Computed values

We ran r²SCAN on Mg<sub>5</sub>Zn (Amm2, orthorhombic) and found that its bare Drude plasma energy is 6.44 eV, its minimum unscreened plasma energy over polarizations is 5.98 eV, its lowest-energy plasmon is 11.13 eV, its plasmonic quality factor −ε<sub>1</sub>/ε<sub>2</sub> at 633 nm is 2.9, its solar absorptance of an opaque sample is 12 % and its daylight transmittance of a 10 nm film is 20 %.
When Co<sub>2</sub>NbIn (Fm-3m, cubic) is calculated with r²SCAN, the bare Drude plasma energy is 2.98 eV, the lowest-energy plasmon is 14.67 eV, the solar absorptance of an opaque sample is 46 %, the daylight transmittance of a 10 nm film is 10 % and the absorptive part ε<sub>2</sub> of the interband dielectric function averaged from 800 to 2500 nm is 12.
When Hf<sub>3</sub>ZrIr<sub>12</sub> (P4/mmm, tetragonal) is calculated with r²SCAN, the bare Drude plasma energy is 5.93 eV, the minimum unscreened plasma energy over polarizations is 5.75 eV, the lowest-energy plasmon is 14.04 eV, the solar absorptance of an opaque sample is 40 %, the daylight transmittance of a 10 nm film is 24 % and the energy width ΔE of the hyperbolic window is 0.00 eV.
We ran r²SCAN on Y<sub>2</sub>BiTeO<sub>8</sub> (Cmmm, orthorhombic) and found that its bare Drude plasma energy is 2.34 eV, its minimum unscreened plasma energy over polarizations is 0.31 eV, its lowest-energy plasmon is 1.64 eV, its interband absorption onset energy is 2.23 eV, its transparency window width above the plasmon energy is 0.58 eV and its solar absorptance of an opaque sample is 77 %.
We ran r²SCAN on TiAuSi (Pnma, orthorhombic) and found that its bare Drude plasma energy is 2.45 eV, its minimum unscreened plasma energy over polarizations is 2.16 eV, its lowest-energy plasmon is 18.21 eV, its solar absorptance of an opaque sample is 48 %, its daylight transmittance of a 10 nm film is 24 % and its energy width ΔE of the hyperbolic window is 0.00 eV.
When Ca<sub>2</sub>Pd<sub>3</sub>AuAs<sub>4</sub> (P-4m2, tetragonal) is calculated with r²SCAN, the bare Drude plasma energy is 3.95 eV, the minimum unscreened plasma energy over polarizations is 3.01 eV, the lowest-energy plasmon is 14.77 eV, the plasmonic quality factor −ε<sub>1</sub>/ε<sub>2</sub> at 633 nm is 0.70, the solar absorptance of an opaque sample is 41 % and the daylight transmittance of a 10 nm film is 47 %.
We ran r²SCAN on GdRh<sub>3</sub>B (Pm-3m, cubic) and found that its bare Drude plasma energy is 3.60 eV, its lowest-energy plasmon is 13.31 eV, its solar absorptance of an opaque sample is 49 %, its daylight transmittance of a 10 nm film is 16 % and its absorptive part ε<sub>2</sub> of the interband dielectric function averaged from 800 to 2500 nm is 15.
When BaPdBi<sub>3</sub> (Pmn2<sub>1</sub>, orthorhombic) is calculated with r2SCAN+rVV10, the bare Drude plasma energy is 3.55 eV, the minimum unscreened plasma energy over polarizations is 3.35 eV, the lowest-energy plasmon is 10.21 eV, the plasmonic quality factor −ε<sub>1</sub>/ε<sub>2</sub> at 633 nm is 0.16, the solar absorptance of an opaque sample is 41 % and the daylight transmittance of a 10 nm film is 27 %.
We ran r²SCAN on Ba<sub>4</sub>Cu<sub>3</sub>Au (Pmm2, orthorhombic) and found that its bare Drude plasma energy is 3.13 eV, its minimum unscreened plasma energy over polarizations is 2.51 eV, its lowest-energy plasmon is 6.81 eV, its plasmonic quality factor −ε<sub>1</sub>/ε<sub>2</sub> at 633 nm is 0.54, its solar absorptance of an opaque sample is 43 % and its daylight transmittance of a 10 nm film is 45 %.
When Nb5Te4 (I4/m) is calculated with r²SCAN, the bare Drude plasma energy is 2.79 eV, the minimum unscreened plasma energy over polarizations is 2.55 eV, the lowest-energy plasmon is 19.86 eV, the solar absorptance of an opaque sample is 47 %, the daylight transmittance of a 10 nm film is 27 % and the energy width ΔE of the hyperbolic window is 0.00 eV.
We ran r²SCAN on Sc<sub>2</sub>RuP (Amm2, orthorhombic) and found that its bare Drude plasma energy is 3.17 eV, its minimum unscreened plasma energy over polarizations is 2.53 eV, its lowest-energy plasmon is 16.73 eV, its solar absorptance of an opaque sample is 43 %, its daylight transmittance of a 10 nm film is 20 % and its energy width ΔE of the hyperbolic window is 0.00 eV.
We ran r²SCAN on Y12Ni5Al (Immm) and found that its bare Drude plasma energy is 1.71 eV, its lowest-energy plasmon is 12.42 eV, its plasmonic quality factor −ε<sub>1</sub>/ε<sub>2</sub> at 633 nm is 0.16, its solar absorptance of an opaque sample is 43 %, its daylight transmittance of a 10 nm film is 28 % and its energy width ΔE of the hyperbolic window is 0.00 eV.